Formula, Symmetry, Case, Functional, EA [eV]
zabuyelite (lithium carbonate), "C2/c, No. 15", "(001)-oriented surface, 8.7 Å film", PBE, 1.01
HInO2, Pmn21, "(100) surface, 10.0 Å film", r2SCAN+rVV10, 4.52
ordered Cd0.25Zn0.75S(11-20) slab, "P3m1, No. 156", 5.9 Å film, PBE+D3(BJ), 3.35
Mg3Br4Cl2, -, two-dimensional crystal, HSE06, 1.94
GaAlO3, Cc, "(010) surface, 8.4 Å film", HSE06@PBE, 3.55
alpha-rubidium tetrafluoroaluminate(100) slab, "P4/mbm, No. 127", 10.4 Å film, HSE06, 1.12
β-yttrium pyrosilicate(110) slab, -, 16.1 Å film, PBEsol, 2.11
lead monoxide, "Pmn21, No. 31", "two-dimensional crystal, 4 layers", r2SCAN+rVV10, 2.66